Formula	Symmetry	System	Functional	Remark	Result
substrate-free ZrO2 film 6 cation layers thick, cut parallel to the (110) plane of the tetragonal P42/nmc crystal	-	3.6 × 3.6 × 5.2 Å cell setting, bare surfaces, lateral lattice parameters relaxed, areas from the unrelaxed slab	r²SCAN+rVV10	not checked against measurements; the k-mesh can miss a band edge	bulk-referenced electron affinity (average of the two surfaces) 3.61 eV
gas-phase reaction e + SnH3(OH) → OH⁺ + SnH3 + 2e	-	-	ωB97M-V//ωB97X-D3(BJ)	not checked against measurements	thermodynamic threshold (T = 0 K) 16.80 eV
gaseous CoOI2⁺	-	quintet, rearranged, cation of: diiodooxocobalt	ωB97X-D3(BJ)	-	zero-point energy 0.116 eV
m-HfO2	-	point defect Ni_Hf, M_tot = 1 μ_B at q = +1, M_tot = 2 μ_B at q = 0	DD-r²SCAN	the same atoms are lower as another defect; the spin is unsure; the carrier changes its orbital on the way; the host also self-traps holes; from an extrapolated curve; such barriers missed their lab check, and real ones can be far lower	classical hole-capture energy barrier from the crossing of the configuration-coordinate curves, initial charge 0 0.01 eV
PbS	Fm-3m, no. 225	cleavage along the (110) plane, interlayer spacing 2.11 Å at the cut, mixed Pb/S termination on both faces	HSE06 on r²SCAN geometries	not checked against measurements; may depend on the slab's thickness	relaxed cleavage energy (sum over both faces, 1×1 cell) 0.653 J m-2
bare W(110)	-	ordered monolayer of the alkyne C8H6 (R-C≡CH → RCC* + ½ H2, R = phenyl), 3.54 molecules per nm², 1 per cell	rev-vdW-DF2	-	⟨N_bonds⟩ (molecule–surface) 6 per molecule; mean d(C_mol–W_surf) 2.21 Å
GaEt3 adsorbed on TiN(111), with a full layer of O in the places of the next N	-	non-dissociative adsorption, θ = 1.08 nm⁻²	rev-vdW-DF2	not checked against measurements; an idealized termination	adsorption energy E_ads (negative = exothermic) -0.70 eV
loss of one O atom from adsorbed MoOBr to the Mo(111) surface, leaving MoBr* and O*	-	-	RPBE//rev-vdW-DF2	-	barrier height from the adsorbed reactant to the transition state 0.72 eV
initially clean a-InGaZnO4 after O → 2 Cl exchange at 1.7 O sites per nm²	-	reaction O(surface) + 2 HCl(g) → 2 Cl(surface) + H2O(g), simulation cell with a 1.16 nm² cross-section parallel to the surface	RPBE//r²SCAN+rVV10	not checked against measurements; one patch of a glass that a learned potential made	mean energy change of the reaction on going from zero to this coverage -2.12 eV; ΔE_r averaged over the coverage interval starting at 0.9 nm⁻² and ending at this coverage -1.99 eV
gaseous TeOCl2	-	name: dichlorooxotellurium	ωB97X-D3(BJ)	-	R_Te–O 1.760 Å; tellurium–chlorine distance (centre to ligand) 2.322 Å; θ_Cl-Te-Cl 95 °; smallest chlorine–tellurium–oxygen angle 103 °; θ_max(Cl–Te–O) 104 °
methylated amorphous SiO2 (a model of SiOCH), with 2.8 Si-CH3 and 1.4 OH per nm²	-	reaction O-H* + Ru(tmm)(CO)3 → O-Ru(CO)3(tmm·H)* (Ru(tmm)(CO)3 = tricarbonyl(trimethylenemethane)ruthenium) at a full inhibitor layer of (dimethylamino)dimethyl(3,3,3-trifluoropropyl)silane (bound by SiMe2(C2H4CF3)(NMe2) + H* → SiC5H10F3* + C2H7N; 0.7 per nm²), 1.45 nm² cell, gas at 10 Pa	transition-state theory on ωB97M-V//r²SCAN+rVV10	not checked against measurements; an unconfirmed saddle; one patch of a glass that a learned potential made; the slab may have a lower form; with estimated vibrations	common logarithm of the forward reaction rate coefficient (per second, from the adsorbed state) at 250 °C -8.5
CH2 adsorbed on Si-terminated ZrSi2(021) (axes c < a < b)	-	-	r²SCAN+rVV10//rev-vdW-DF2	the same calculation in rev-vdW-DF2 missed its lab check	formation energy ΔE_f with respect to gaseous CH4 and H2 0.51 eV
the gas-phase reaction Cu(dmap) → Cu + dmap	-	dmap: 1-dimethylamino-2-propoxo	PBE0-D3(BJ)	not checked against measurements	bond dissociation enthalpy at 298 K 268.8 kJ/mol; reaction entropy ΔS_r (298 K, 1 bar) 143 J/(mol K)
O-substituted N site in an a-HfO2 stack with TiN(001) electrodes on both sides and 5.2 more O per square nanometre	-	interface 1, electrode-side interfacial plane, coordination 1 Hf + 5 Ti, 8.6×10^13 cm^-2	DFT-HSE06	one site in one model	oxygen Bader charge -1.42 e
gas-phase reaction Ti(NH2)(NMe2)3 → Ti(NMe2)3 + NH2	-	-	PBE0-D3(BJ)	not checked against measurements	bond dissociation enthalpy at 298 K 363.9 kJ/mol; reaction entropy ΔS_r (298 K, 1 bar) 148 J/(mol K)
otherwise H-saturated Si(001)(2×1)	-	reaction BH3(g) → BH2* + H* (dissociative adsorption) at the two atoms of one dimer (bare Si and bare Si), cell cross-section 2.36 nm² parallel to the surface	r²SCAN+rVV10	not checked against measurements	energy of the product relative to the separated reactants -2.30 eV
wurtzite GaN	P6_3mc, no. 186	point defect Nb_Ga, defects of charge +2 at 1×10²⁰ cm⁻³, no scattering by free electrons or holes, mean over crystal directions	r²SCAN + T-matrix and Boltzmann transport	this method missed its lab check on dopants that give free carriers; the defect's scattering is probably a little low	lattice thermal conductivity at 300 K with a boundary scattering length of 20 nm 17.6 W/mK; lattice thermal conductivity at 300 K with a boundary scattering length of 100 nm 42.6 W/mK; lattice thermal conductivity at 300 K with a boundary scattering length of 1000 nm 88.8 W/mK
Te-substituted Si (Fd-3m, dopant site fraction 3.12%, dopant density 1.5×10²¹ cm⁻³)	-	neutral dopants in a periodic supercell, undoped r2SCAN lattice parameters, without SOC	HSE06 on r²SCAN geometries	not checked against measurements; the mass is rough, as the band is strongly mixed	ratio of doped to pristine band group velocity at the Fermi level, with supercell folding corrected for 1
bare (101) surface of anatase TiO2	-	ordered monolayer of the phosphonic acid C18H39O3P (R-PO(OH)2 → RPO3H* + H*, R = octadecyl, H* on a surface anion)	rev-vdW-DF2	not checked against measurements; a small difference, which magnifies errors; at one density or more, protons moved, so the layer isn't quite the equation's product	ΔE per added molecule (3.45 → 5.17 molecules/nm², ΔE < 0 favorable) -2.9 eV
amorphous In-Zn-O with In:Zn = 2:1	-	O atom (bonded to 4 In; 3.06 Å from the defect) at an O vacancy holding one H (charge +1; as H on metal; the missing O was bonded to 4 In; nearest metals In at 2.1 Å, In at 2.2 Å, In at 2.6 Å, In at 3.0 Å and In at 3.5 Å)	LAK on r²SCAN geometries	such values missed their lab check; a learned potential made the glass	¹⁷O QCC (C_Q) -2.05 MHz
reaction TaCp(CO)4(g) + 4 SiH3Cl(g) → TaSi2(s) + 2 SiH2Cl2(g) + 5/2 C2H4(g) + 4 CO(g) + 3/2 H2(g)	-	-	ωB97M-V with measured sublimation enthalpies and rev-vdW-DF2's formation energy of the solid	this method missed its lab check	enthalpy of reaction at 298 K 0.10 eV
aqueous oxidation of the Si-H bond of Si(OSiH3)3-H (a cluster model of silicon's native oxide) by H2O2 with HCl	-	3 more explicit waters, c(etchant) = 1 mol/L, etchant preassembled, oxidation in multiple steps	PBE0-D3(BJ)/SMD//B3LYP-D4	this method missed its lab check; the change with temperature is unreliable	log10 of the Eyring rate constant per bond (s⁻¹) at 80 °C and 1 M preassociated etchant -5.4
Ge–Si oxidation reaction between HO2⁻ and the GeH(SiH3)F–SiH3 molecular cluster model of SiGe in aqueous solution	-	with 3 extra water molecules treated explicitly, 1 mol L⁻¹ etchant, oxidation via a multistep mechanism	r²SCAN-D4/SMD//B3LYP-D4	this method missed its lab check; the change with temperature is unreliable; ωB97M-V's barriers for Ge and SiGe are far above those from measured etch rates	base-10 logarithm of the per-bond Eyring rate in s⁻¹ at 80 °C and an etchant concentration of 1 mol L⁻¹ 7.1
gaseous AsH2Cl	-	name: chloroarsine	ωB97M-V//ωB97X-D3(BJ)	not checked against measurements	adiabatic ionization energy (AIE) 9.82 eV; AEA 0.87 eV; anion vertical detachment energy 2.37 eV